First-principles data

## amorphous Al₂O₃ with 7.2 OH/nm², reaction O-H* + SiH3Cl → O-SiH2Cl* + H2, slab cell with a surface area of 1.11 nm²
optB88-vdW//r2SCAN+rVV10 results
remark: r2SCAN+rVV10 missed its lab check on barriers; a higher saddle may lie on the way; one patch of a glass that a learned potential made; other bonds change too; the slab has a lower form
saddle-point energy relative to the isolated reactants: 0.02 eV

## amorphous SiO₂ with 4.1 OH/nm², reaction O-[C4H12NSi]* + HfCl4 → O-HfCl3* + [C4H12NSi]Cl at a full inhibitor layer of bis(dimethylamino)dimethylsilane (bound by SiMe2(NMe2)2 + H* → SiC4H12N* + C2H7N; 2.1 per nm²), slab cell with a surface area of 1.45 nm²
optB88-vdW//r2SCAN+rVV10 results
remark: not checked against measurements; from a constrained structure, not a true saddle; one patch of a glass that a learned potential made; the slab has a lower form
saddle-point energy relative to the isolated reactants: 0.29 eV
energy barrier with respect to the adsorbed state: 1.28 eV

## pristine W(110), reaction [CHO2]* + MoCl5 → Cl* + [CHO2]MoCl4* at a full inhibitor layer of HCOOH (bound by HCOOH → CHO2* + ½ H2; 7.4 per nm²), slab cell with a surface area of 1.48 nm²
r2SCAN+rVV10 results
remark: not checked against measurements
saddle-point energy relative to the isolated reactants: -0.46 eV
energy barrier with respect to the adsorbed state: 1.53 eV
final-state energy with products adsorbed, relative to reactants at infinite separation: -1.54 eV

## amorphous organosilicate dielectric (SiCOH) averaging 0.33 methyl groups per silicon atom (simulated as Si₃₀C₁₀O₅₅H₃₀), reaction Si-CH3 + NH3 → Si-NH2 + CH4 of one molecule with one Si-CH3 bond, average of 3 typical bonds
PBE0-D3(BJ) on r2SCAN+rVV10 geometries results
remark: barely checked against measurements; the glass is a bond-switching model; probably about 0.2 eV too low, to judge by coupled cluster on molecules
relative TS energy ΔETS (w.r.t. the gas-phase reactant and guest-free glass): 2.17 eV
transition-state energy above the molecule's lowest state beside the bond: 2.51 eV

## amorphous Ta₂O₅ with 4.7 OH/nm², reaction O-H* + HfCp(OMe)3 → O-Hf(OMe)3* + CpH (HfCp(OMe)3 = (cyclopentadienyl)trimethoxohafnium), slab cell with a surface area of 1.27 nm²
optB88-vdW//r2SCAN+rVV10 results
remark: r2SCAN+rVV10 missed its lab check on barriers; one patch of a glass that a learned potential made; the slab has a lower form
saddle-point energy relative to the isolated reactants: -1.44 eV

## amorphous Si3N4 with 4.3 NH2 and 4.3 NH per nm², reaction N-H* + Ru(EtCp)(dmpd) → N-Ru(dmpd)* + EtCpH (Ru(EtCp)(dmpd) = (2,4-dimethylpentadienyl)(ethylcyclopentadienyl)ruthenium) at a full inhibitor layer of acetic acid (bound by AcOH + NH2* → C2H3O2* + NH3; 4.3 per nm²), 1.16 nm² cell
rev-vdW-DF2//r2SCAN+rVV10 results
remark: not checked against measurements; a spectator ligand has slipped on or left its metal; its edge-sharing tetrahedra may be unusually reactive; one patch of a glass that a learned potential made; the slab has a lower form
saddle-point energy relative to the isolated reactants: 2.64 eV
energy barrier with respect to the adsorbed state: 3.49 eV
transition-state destabilization by the inhibitor (positive if raised), inhibited minus uninhibited surface at their respective best sites: 1.47 eV
final-state energy with products adsorbed, relative to reactants at infinite separation: 2.63 eV

## pristine Ru(0001), reaction MoO2Cl2 → MoO2Cl2* (between the inhibitors) at a full inhibitor layer of (dimethylamino)trimethylsilane (bound by SiMe3(NMe2) → SiC5H14N* + ½ H2; 1.9 per nm²), slab cell with a surface area of 1.57 nm²
r2SCAN+rVV10 results
remark: not checked against measurements; a lower path may exist; the inhibitors move aside, over an unknown barrier; the top may be a constrained point on the way into the layer
saddle-point energy relative to the isolated reactants: -0.75 eV
energy barrier with respect to the adsorbed state: 0.57 eV

## amorphous SiOₓ with x = 1.5 (modelled as Si44O66), reaction Si-Si + NH3 → Si-NH2 + H-Si of one molecule with one Si-Si bond, lowest found in a search over such bonds
PBE0-D3(BJ) on r2SCAN+rVV10 geometries results
remark: barely checked against measurements; the glass is a bond-switching model; probably about 0.2 eV too low, to judge by coupled cluster on molecules
relative TS energy ΔETS (w.r.t. the gas-phase reactant and guest-free glass): 1.05 eV

## bare Cu(111), reaction HfCl4 → HfCl3* + Cl* at a full inhibitor layer of diethyl sulfide (bound by Et2S → C4H9S* + ½ H2; 2.7 per nm²), less one molecule per cell,, 1.48 nm² cell
r2SCAN+rVV10 results
remark: not checked against measurements; the inhibitors move aside, over an unknown barrier
saddle-point energy relative to the isolated reactants: -1.43 eV
energy barrier with respect to the adsorbed state: 0.15 eV
transition-state destabilization by the inhibitor (positive if raised), inhibited minus uninhibited surface at their respective best sites: -0.32 eV
final-state energy with products adsorbed, relative to reactants at infinite separation: -1.54 eV

## amorphous HfO2 with 6.7 F per nm², reaction F* + aniline → NHPh* + HF, 1.19 nm² cell
ωB97M-V//r2SCAN+rVV10 results
remark: r2SCAN+rVV10 missed its lab check on barriers; one patch of a glass that a learned potential made; the slab has a lower form
saddle-point energy relative to the isolated reactants: 0.42 eV

## amorphous Si₄₀C₄₄H₆₀ (SiC:H, [H] = 42 at.%), reaction Si-Si + NH3 → Si-NH2 + H-Si of one molecule with one Si-Si bond, attack on one representative Si center with 1 H, 1 C and 2 Si neighbors, breaking its 2.33 Å bond to Si with 3 C and 1 Si neighbors at 99°, 103° and 114° to that bond
rev-vdW-DF2 on r2SCAN+rVV10 geometries results
remark: barely checked against measurements; the glass is a bond-switching model; probably about 0.2 eV too low, to judge by coupled cluster on molecules
relative TS energy ΔETS (w.r.t. the gas-phase reactant and guest-free glass): 2.76 eV

## clean (100) surface of TiN, reaction RuCp2 → C10H9Ru* + H* (by C-H scission, on the surface's metal atoms; RuCp2 = bis(cyclopentadienyl)ruthenium) at a full inhibitor layer of butylphosphonic acid (bound by BuPO3H2 → PC4H10O3* + ½ H2; 5.6 per nm²), less one molecule per cell,, slab cell with a surface area of 1.78 nm²
r2SCAN+rVV10 results
remark: not checked against measurements; from a constrained structure, not a true saddle
saddle-point energy relative to the isolated reactants: 4.77 eV
energy barrier with respect to the adsorbed state: 5.39 eV
transition-state destabilization by the inhibitor (positive if raised), inhibited minus uninhibited surface at their respective best sites: 4.03 eV